DFT results

According to PET-MAD-S 1.6 (machine-learned potential), scandium lanthanum bismuth oxide (Sc4La3BiO12) in #1 (under biaxial strain of +1% in the (001) plane) has a volume of 13.6 Å³ per atom. At the PBEsol+U level, ordered CuAl0.5Ga0.5Te2 in #82 shows a volume of 27.0 Å³ per atom.